compound & symmetry & theory & remark & energy of mixing from ZrMnRhGe and HfMnRhGe in the F-43m structure [meV/atom] \\
\hline
HfZrMn2Rh2Ge2 & P-4m2 & DFT (PBEsol) & - & -0.484 \\
ordered Hf$_{0.25}$Zr$_{0.75}$MnRhGe & P$\bar{4}$3m, No. 215 & SOGGA11 & doubtful: it includes the strain energy of another functional's geometry & -0.516 \\
ordered Hf$_{0.75}$Zr$_{0.25}$MnRhGe & P$\bar{4}$3m, No. 215 & r2SCAN+rVV10 & doubtful: it includes the strain energy of another functional's geometry & -0.200 \\